{"formula": "Na2CrF4 (010)", "sg": "No. 14", "case": "film thickness 18.7 Å", "xc": "DFT-PBEsol", "net magnetic moment μ [μ_B/atom]": 0.57}
{"formula": "TiNbSi4", "sg": "No. 12", "xc": "SCAN+rVV10", "remark": "doubtful: it includes the strain energy of another functional's geometry", "heat of formation [eV/atom]": -0.46}
{"formula": "MgScPtAu", "sg": "F-43m", "xc": "DFT-PBEsol", "V/N [Å³ per atom]": 17.2}
{"formula": "LaCu3Ge2 (10-10)", "sg": "No. 194", "case": "film thickness 3.5 Å", "xc": "DFT (r2SCAN)", "remark": "doubtful", "DOS within ~0.2 eV of E_F [states/eV per atom]": 0.453}